Calculated properties

Formula, Space group, System, Method, Remark, Result
Ga6AlN7, R3m, -, r²SCAN, -, ΔHf -0.8 eV atom⁻¹
alpha-NbPd3, -, "Ga replacing Nb (GaNb), on 1 of 9 sublattice sites", r²SCAN, -, unit-cell edge length a 3.908 Å; unit cell dimension c 7.968 Å; average distance from the impurity site to the 12 nearest atoms 2.787 Å; per-atom volume change ΔV/V0 -0.368 %
orthorhombic Ca2GeP2(100) surface, "Cmc2_1, No. 36", 7.6 Å thin film, PBEsol+D3(BJ), -, CBM depth below vacuum 2.7 eV
InSe3, P1, "sheet, 1 layer", HISS, doubtful, ionization energy 6.0 eV
rhombohedral Na5H4F, "R-3m, No. 166", -, r²SCAN, -, unit-cell edge length a 3.355 Å; unit cell dimension c 41.09 Å
monoclinic BaSr3La2O6, "C2, No. 5", -, MACE-MPA-0 (machine-learned potential), -, S-wave velocity of the polycrystalline material 2.700 km/s; Debye temperature ΘD from the average sound velocity 335.5 K
BaAuIn3, I4mm, "(100) surface, 9.5 Å film", r²SCAN, -, mean nearest-neighbour distance 2.931 Å; slab thickness between the outermost nuclei 7.487 Å; closest atom–atom distance 2.756 Å
Ru4PdSi5, P4/mmm, "(110) surface, 8.2 Å film", PBEsol, -, D(E) averaged from about 0.2 eV below to about 0.2 eV above EF 0.420 states/eV per atom
tetragonal KHBr2, "I4/mcm, No. 140", -, HSE06, -, calculated band gap 5.6 eV
monoclinic NbSn2PtS8, "P2/m, No. 10", "sheet, 2 monolayers", r2SCAN+D3(BJ)+SOC, doubtful, D(E) averaged from about 0.2 eV below to about 0.2 eV above EF 0.296 states/eV per atom
CmAs, Fm-3m, "(001) surface, 11.6 Å film", HSE06, -, calculated band gap 0.0 eV
HfZrNi4, F-43m, -, HSE06, -, D(E) averaged from about 0.4 eV below to about 0.4 eV above EF 0.533 states/eV per atom
monoclinic Ti3In2Se6(010) surface, "C2/m, No. 12", 10.6 Å thin film, GAM, -, E_vac − EF 4.2 eV
monoclinic Ni2Fe2CoPd2, "Pm, No. 6", -, HSE06, -, D(E) averaged from about 0.4 eV below to about 0.4 eV above EF 0.395 states/eV per atom; DOS spin polarization near EF -44.51 %; maximum atom-resolved spin moment 3.323 μ_B
tetragonal SrAg4, "I4/mmm, No. 139", "neutral Ag vacancy defect (VAg) (5-fold site), 25-atom supercell", MS1, -, D(E) averaged from about 0.4 eV below to about 0.4 eV above EF 0.340 states/eV per atom
trigonal In3Al3N2As4, "P3m1, No. 156", "neutral Al vacancy defect (VAl) (site 1 of 3), 36-atom supercell", HSEsol, -, D(E) averaged from about 0.4 eV below to about 0.4 eV above EF 0.206 states/eV per atom
monoclinic In2AlGa5P6Sb2, "Pm, No. 6", -, PBEsol, -, InAl3P3Sb–InGa3P3Sb mixing energy (R3m endmembers as reference) 14.48 meV/atom
FeCo2, C2/m, "(001) surface, 11.9 Å film", PBEsol, -, mean nearest-neighbour distance 2.351 Å; slab thickness between the outermost nuclei 10.93 Å; closest atom–atom distance 2.281 Å
CaCu11Si, P-1, "neutral H interstitial, 26-atom cell, from the pure elements", LDA, doubtful: it includes the strain energy of another functional's geometry, defect formation enthalpy ΔHf -0.5 eV
monoclinic Ga4Al3As7, "C2, No. 5", -, HSE06, -, calculated widest band gap in the vicinity of the Fermi level 2.003 eV; calculated occupied-unoccupied gap 2.003 eV
hexagonal Sb2Te, P-3m1, -, HSE06+D3(BJ), -, D(E) averaged from about 0.4 eV below to about 0.4 eV above EF 0.108 states/eV per atom
monoclinic CuHgInTe3(010) surface, "Cm, No. 8", 8.9 Å thin film, HSE06, -, calculated Eg^dir 1.481 eV
Y3AuZn2, P4/mmm, -, r2SCAN-L, doubtful: it includes the strain energy of another functional's geometry, ΔHf -0.5 eV atom⁻¹
Hf3Pd3BiSb2, P-62m, -, HSE06, -, D(E) averaged from about 0.4 eV below to about 0.4 eV above EF 0.498 states/eV per atom
orthorhombic La2IrAu3Ga4, "C222, No. 21", "Pt replacing Au (PtAu) (5-fold site), on 1 of 9 sublattice sites", PBEsol, -, unit-cell edge length a 6.146 Å; unit-cell edge length b 6.106 Å; unit cell dimension c 10.49 Å; average distance from the impurity site to the 5 nearest atoms 2.515 Å; per-atom volume change ΔV/V0 -0.570 %
cubic Ba2ZrGeO6, "Fm-3m, No. 225", "neutral interstitial Cu atom (Cu_i), 40-atom cell, chemical potentials of the pure elements", r²SCAN, -, defect formation enthalpy ΔHf 7.1 eV
Mg2InN, -, "(11-20) film, ~8 Å thick, indexed on the ordered crystal's axes", PBEsol, -, unit-cell edge length a 5.559 Å; unit-cell edge length b 15.11 Å; mean nearest-neighbour distance 2.292 Å; thickness between the outermost atoms 6.269 Å
V2Sn, I4/mmm, "(101) surface, 12.1 Å film", PBEsol, -, D(E) averaged from about 0.2 eV below to about 0.2 eV above EF 0.910 states/eV per atom
TiTaNbIr, F-43m, "(110) surface, 6.7 Å film", PBEsol, -, calculated band gap 0.0 eV
triclinic Y6CoBr10(010) surface, "P-1, No. 2", 8.0 Å thin film, optB88-vdW, doubtful, E_vac − EF 3.9 eV
monoclinic Ba4NiSbO8, "P2/m, No. 10", -, CAM-B3LYP, doubtful, calculated widest band gap in the vicinity of the Fermi level 4.497 eV
monoclinic CdZn4S5, "Cm, No. 8", "neutral Cd-on-Zn antisite (CdZn) (site 1 of 4), 30-atom cell, chemical potentials of the pure elements", PBEsol, -, defect formation enthalpy ΔHf 0.5 eV